DFT results

Sn₃Nb₂Zr₃ [P6₃/mcm, hexagonal] by r²SCAN → real dielectric function ε1(633 nm) 0.82, Im(ε) at 633 nm 24
Mg₆Sr₅Ba [Cmmm, orthorhombic] by r²SCAN → K0 20 GPa
AlCo₃ [Fm3̄m, cubic] by r²SCAN → total magnetic moment per atom 1.22 μ_B/atom
In₂MnZr₆ [P6̄2m, hexagonal] by r²SCAN → nearest-neighbour Zr–Mn distance 2.70 angstrom, nearest-neighbour Zr–In distance 3.10 angstrom
Al2AmCmO6 [Imm2] by r²SCAN → me* 3.60 mₑ
ThAuNaSe₃ [Cmcm, orthorhombic] by r²SCAN+rVV10 → Au 5d PDOS per atom integrated over occupied states 9.6, occupied Au 5d band centre relative to the VBM -3.83 eV, Th 6d PDOS per atom integrated over occupied states 2.4, Th 5f PDOS per atom integrated over occupied states 0.6, occupied Th 5f band centre relative to the VBM -1.33 eV, Se 4p PDOS per atom integrated over occupied states 4.6
Sr3ScAs3 [Cmce] by r²SCAN+rVV10 → mean Bader basin volume V_Bader of Sr 21.5 Å³, mean Bader basin volume V_Bader of Sc 12.1 Å³, mean Bader basin volume V_Bader of As 45.2 Å³
Mn5Ge [Cmmm] by r²SCAN → average Mn Bader charge 0.17 e, average Ge Bader charge -0.87 e